Simulation summary

| crystal | symmetry | case | theory | result |
|---|---|---|---|---|
| BrI2Rb3 | P4/mmm | - | RPBE+D3 | calculated smallest direct gap 3.998 eV |
| TiSi2O6 | C2 | - | MACE-MPA-0 (machine-learned potential) | atomic volume 15.2 Å3/atom |
| ordered Ge0.25Si0.75 | P3 | arsenic substitutional on germanium (site 3 of 3), 1/9 substitution | PET-MAD-S 1.6 (machine-learned potential) | energy of substitution 0.08 eV |
| As5GaIn5Sb | Cm | - | DFT-PBEsol | formation energy per atom -0.17 eV per atom |